An O atom (bonded to 2 In and 1 Ga; to 3 In and 1 Ga without the defect; 2.86 Å from the defect) at interstitial H (charge -1; as a hydroxyl; nearest metals Ga at 2.5 Å, In at 2.5 Å, In at 2.7 Å, In at 2.7 Å and In at 2.8 Å) in amorphous In-Ga-O with In:Ga = 1:1 was studied in LAK on r²SCAN geometries (remark: such values missed their lab check; a learned potential made the glass; it may ionize in a larger cell; metals trap two of the electrons, and in HSE06 such forms are almost never as stable as charge +1; includes a lasting rearrangement of the glass), where its ¹⁷O quadrupolar coupling constant C_Q equals -3.23 MHz. An O atom (bonded to 3 In and 1 Zn at 2.09 to 2.24 Å) in amorphous In-Zn-O with In:Zn = 2:1 (undefected host, quenched structure no. 7) was studied in DFT-r2SCAN (remark: such values missed their lab check; a learned potential made the glass), where its ¹⁷O quadrupolar coupling constant C_Q equals 3.82 MHz and its quadrupolar asymmetry parameter ηQ equals 0.63.